First-principles data

With PET-OMat-S (machine-learned potential), we obtain for PuAl2 [Cmmm] (remark: doubtful: it relaxed to a cell whose proportions differ from the given one's by over 8%) a G_VRH of 56.11 GPa, a VRH Young's modulus of 129.0 GPa, a νH of 0.149, a longitudinal wave velocity of the polycrystalline aggregate of 4.099 km/s, a polycrystalline transverse sound velocity of 2.632 km/s and a Debye temperature from elastic constants of 315.1 K.

Calculations on In4GaP3As2 [Imm2] with PET-OMat-S (machine-learned potential) yield a G_VRH of 30.89 GPa, a VRH Young's modulus of 78.29 GPa, a νH of 0.267, an estimated Vickers hardness (empirical correlation) of 4.665 GPa, a longitudinal wave velocity of the polycrystalline aggregate of 4.472 km/s and a polycrystalline transverse sound velocity of 2.521 km/s.

With PET-OMat-S (machine-learned potential), we obtain for AgTlTe2 [I-42d] a G_VRH of 11.89 GPa, a VRH Young's modulus of 31.79 GPa, an elastic stiffness constant C11 of 40.71 GPa, an elastic stiffness constant C12 of 27.73 GPa, an elastic stiffness constant C13 of 28.36 GPa and an elastic stiffness constant C33 of 42.93 GPa.

With PET-OMat-S (machine-learned potential), we obtain for Pb2MnNSb [P4/mmm] (remark: not the ground state) a G_VRH of 20.38 GPa, a VRH Young's modulus of 54.25 GPa, an elastic stiffness constant C11 of 80.25 GPa, an elastic stiffness constant C12 of 18.32 GPa, an elastic stiffness constant C13 of 43.67 GPa and an elastic stiffness constant C33 of 148.7 GPa.

Calculations on Sc4GeTe3 [Pm-3m] (Immm ordered phase, 50% dissimilar pairs) with MACE-MPA-0 (machine-learned potential) yield a G_VRH of 37.92 GPa, a VRH Young's modulus of 94.40 GPa, an ω_max(Γ) of the simulation cell of 223.5 1/cm, an energy difference ΔE with respect to the Cmmm ordered configuration of 77.14 meV/atom, a νH of 0.245 and a longitudinal wave velocity of the polycrystalline aggregate of 4.560 km/s.

With MACE-MPA-0 (machine-learned potential), we obtain for Zn2AsN3 [Cmc21] a G_VRH of 68.20 GPa, a VRH Young's modulus of 175.3 GPa, a νH of 0.285, a longitudinal wave velocity of the polycrystalline aggregate of 6.311 km/s, a polycrystalline transverse sound velocity of 3.459 km/s and a Debye temperature from elastic constants of 501.1 K.

Calculations on Ca2LuWO6 [C2/m] with PET-OMAD-S (machine-learned potential) yield a G_VRH of 39.14 GPa, a VRH Young's modulus of 107.5 GPa, a νH of 0.374, a longitudinal wave velocity of the polycrystalline aggregate of 5.280 km/s, a polycrystalline transverse sound velocity of 2.370 km/s and a Debye temperature from elastic constants of 340.7 K.

Calculations on Cu2HgSiSTe3 [Cm] with DFT (PBEsol) yield a G_VRH of 23.56 GPa, a VRH Young's modulus of 62.39 GPa, a νH of 0.324, a longitudinal wave velocity of the polycrystalline aggregate of 3.766 km/s, a polycrystalline transverse sound velocity of 1.920 km/s and a Debye temperature from elastic constants of 219.0 K.

With PET-MAD-S 1.6 (machine-learned potential), we obtain for Ca2HfZrSb4 [P2/m] a G_VRH of 31.59 GPa, a VRH Young's modulus of 79.91 GPa, a νH of 0.265, a longitudinal wave velocity of the polycrystalline aggregate of 3.985 km/s, a polycrystalline transverse sound velocity of 2.254 km/s and a Debye temperature from elastic constants of 245.9 K.

With PET-MAD-S 1.6 (machine-learned potential), we obtain for SrAuBi [P-6m2] a G_VRH of 22.23 GPa, a VRH Young's modulus of 57.53 GPa, an elastic stiffness constant C11 of 101.2 GPa, an elastic stiffness constant C12 of 53.55 GPa, an elastic stiffness constant C13 of 20.91 GPa and an elastic stiffness constant C33 of 57.33 GPa.

With PET-OMat-S (machine-learned potential), we obtain for Ti4Ir2Co [R-3m] a G_VRH of 52.04 GPa, a VRH Young's modulus of 141.6 GPa, an elastic stiffness constant C11 of 244.6 GPa, an elastic stiffness constant C12 of 136.8 GPa, an elastic stiffness constant C13 of 133.2 GPa and an elastic stiffness constant C33 of 228.8 GPa.

With HSE06 hybrid DFT, we obtain for SrCa3Mg4 [P4/mmm] (remark: doubtful: the k-mesh, or the interpolation on it, may be too coarse) a G_VRH of 12.79 GPa, a VRH Young's modulus of 32.48 GPa, an elastic stiffness constant C11 of 51.65 GPa, an elastic stiffness constant C12 of -1.14 GPa, an elastic stiffness constant C13 of 19.26 GPa and an elastic stiffness constant C33 of 33.27 GPa.

With MACE-MPA-0 (machine-learned potential), we obtain for K4CdZnSn2 [C2/m] a G_VRH of 6.49 GPa, a VRH Young's modulus of 16.69 GPa, a νH of 0.287, a longitudinal wave velocity of the polycrystalline aggregate of 2.601 km/s, a polycrystalline transverse sound velocity of 1.423 km/s and a Debye temperature from elastic constants of 141.7 K.

Calculations on MoIrCu2Al2 [Fmm2] with PET-OMat-S (machine-learned potential) yield a G_VRH of 34.45 GPa, a VRH Young's modulus of 96.70 GPa, a νH of 0.403, a longitudinal wave velocity of the polycrystalline aggregate of 4.815 km/s, a polycrystalline transverse sound velocity of 1.937 km/s and a Debye temperature from elastic constants of 270.1 K.

Calculations on Ti3TaC3 [Cmcm] with GFN1-xTB (tight binding) yield a G_VRH of 134.1 GPa, a VRH Young's modulus of 339.0 GPa, a νH of 0.264, a longitudinal wave velocity of the polycrystalline aggregate of 7.144 km/s, a polycrystalline transverse sound velocity of 4.048 km/s and a Debye temperature from elastic constants of 613.0 K.

Calculations on Hf2SnS2Se4 [P3m1] with PET-OMat-S+D3(BJ) (machine-learned potential) yield a G_VRH of 25.40 GPa, a VRH Young's modulus of 62.94 GPa, an elastic stiffness constant C11 of 126.6 GPa, an elastic stiffness constant C12 of 33.95 GPa, an elastic stiffness constant C13 of 13.58 GPa and an elastic stiffness constant C33 of 42.93 GPa.

With MACE-MPA-0 (machine-learned potential), we obtain for Cd2SiTe4 [I-42m] (at the lattice parameters of Hg2SiTe4) a G_VRH of 10.62 GPa, a VRH Young's modulus of 27.10 GPa, an elastic stiffness constant C11 of 29.97 GPa, an elastic stiffness constant C12 of 10.66 GPa, an elastic stiffness constant C13 of 17.74 GPa and an elastic stiffness constant C33 of 30.71 GPa.

Calculations on Ba2SrTi3O9 [Cm] with rigid-ion Morse (force field) (remark: doubtful) yield a G_VRH of 89.28 GPa, a VRH Young's modulus of 226.8 GPa, a νH of 0.270, a longitudinal wave velocity of the polycrystalline aggregate of 7.040 km/s, a polycrystalline transverse sound velocity of 3.950 km/s and a Debye temperature from elastic constants of 562.8 K.

With PET-OMat-S (machine-learned potential), we obtain for MnFe3 [P2/m] a G_VRH of 81.04 GPa, a VRH Young's modulus of 210.1 GPa, a νH of 0.296, a longitudinal wave velocity of the polycrystalline aggregate of 5.820 km/s, a polycrystalline transverse sound velocity of 3.133 km/s and a Debye temperature from elastic constants of 465.6 K.

Calculations on ZrNbMn2Ge2 [P4mm] with PET-OMat-S (machine-learned potential) yield a G_VRH of 82.40 GPa, a VRH Young's modulus of 207.8 GPa, an elastic stiffness constant C11 of 211.0 GPa, an elastic stiffness constant C12 of 131.9 GPa, an elastic stiffness constant C13 of 86.42 GPa and an elastic stiffness constant C33 of 273.3 GPa.

Calculations on TiO [F-43m] with MACE-MPA-0 (machine-learned potential) (remark: doubtful: the cell is unstable against strain in DFT) yield a G_VRH of 49.28 GPa, a VRH Young's modulus of 136.9 GPa, a νH of 0.389, a longitudinal wave velocity of the polycrystalline aggregate of 7.763 km/s, a polycrystalline transverse sound velocity of 3.309 km/s and a Debye temperature from elastic constants of 489.4 K. When TiO (cubic, Fm-3m) is measured, the Debye temperature is 612 K.

With rev-vdW-DF2, we obtain for CH4N2S [P4/nmm] a G_VRH of 8.24 GPa, a VRH Young's modulus of 21.90 GPa, an elastic stiffness constant C11 of 29.12 GPa, an elastic stiffness constant C12 of 12.28 GPa and an elastic stiffness constant C13 of 16.97 GPa.

With PET-OMat-S (machine-learned potential), we obtain for ScPd5Ge2 [Immm] a G_VRH of 30.94 GPa, a VRH Young's modulus of 85.91 GPa, a νH of 0.388, a longitudinal wave velocity of the polycrystalline aggregate of 4.363 km/s, a polycrystalline transverse sound velocity of 1.865 km/s and a Debye temperature from elastic constants of 244.8 K.

With PET-MAD-S 1.6 (machine-learned potential), we obtain for KLaCl4 [P4/mmm] (at the lattice parameters of KLaBr4) a G_VRH of 7.01 GPa, a VRH Young's modulus of 17.86 GPa, an elastic stiffness constant C11 of 34.80 GPa, an elastic stiffness constant C12 of 19.42 GPa, an elastic stiffness constant C13 of -0.47 GPa and an elastic stiffness constant C33 of 22.52 GPa.

Calculations on Co2Pd5Ni5 [C2/m] with EAM (force field) yield a G_VRH of 51.16 GPa, a VRH Young's modulus of 138.6 GPa, a νH of 0.355, a longitudinal wave velocity of the polycrystalline aggregate of 4.724 km/s, a polycrystalline transverse sound velocity of 2.242 km/s and a Debye temperature from elastic constants of 320.8 K.

Calculations on Ir9Pt [P-6m2] with MACE-MPA-0 (machine-learned potential) yield a G_VRH of 135.4 GPa, a VRH Young's modulus of 361.5 GPa, an elastic stiffness constant C11 of 650.9 GPa, an elastic stiffness constant C12 of 275.4 GPa, an elastic stiffness constant C13 of 243.1 GPa and an elastic stiffness constant C33 of 499.6 GPa.

With PET-OMat-S (machine-learned potential), we obtain for MgZn5Se2Te4 [P3m1] a G_VRH of 19.62 GPa, a VRH Young's modulus of 51.16 GPa, an elastic stiffness constant C11 of 70.21 GPa, an elastic stiffness constant C12 of 32.60 GPa, an elastic stiffness constant C13 of 24.53 GPa and an elastic stiffness constant C33 of 87.43 GPa.

Calculations on Mg2CdBN3 [P63/mmc] with r2SCAN meta-GGA yield a G_VRH of 29.23 GPa, a VRH Young's modulus of 80.37 GPa, an elastic stiffness constant C11 of 149.5 GPa, an elastic stiffness constant C12 of 110.3 GPa, an elastic stiffness constant C13 of 49.95 GPa and an elastic stiffness constant C33 of 245.7 GPa.

With PET-OMat-S (machine-learned potential), we obtain for Au3Sb [Pm-3m] a G_VRH of 15.87 GPa, a VRH Young's modulus of 45.30 GPa, an elastic stiffness constant C11 of 132.2 GPa, an elastic stiffness constant C12 of 88.78 GPa, an elastic stiffness constant C44 of 12.85 GPa and a νH of 0.427.

With r2SCAN meta-GGA, we obtain for BaScAgTe3 [Cmcm] a G_VRH of 21.26 GPa, a VRH Young's modulus of 54.24 GPa, a νH of 0.276, a longitudinal wave velocity of the polycrystalline aggregate of 3.380 km/s and a polycrystalline transverse sound velocity of 1.881 km/s.

Calculations on KGaC2O6 [R-3] with MACE-MPA-0+D3(BJ) (machine-learned potential) yield a G_VRH of 29.89 GPa, a VRH Young's modulus of 76.98 GPa, an elastic stiffness constant C11 of 155.9 GPa, an elastic stiffness constant C12 of 40.81 GPa, an elastic stiffness constant C13 of 38.22 GPa and an elastic stiffness constant C33 of 58.71 GPa.

With SevenNet-0 (machine-learned potential), we obtain for Sn2GeSi5 [Cmm2] a G_VRH of 26.63 GPa, a VRH Young's modulus of 69.86 GPa, a νH of 0.311, an estimated Vickers hardness (empirical correlation) of 4.021 GPa, a longitudinal wave velocity of the polycrystalline aggregate of 4.985 km/s and a polycrystalline transverse sound velocity of 2.608 km/s.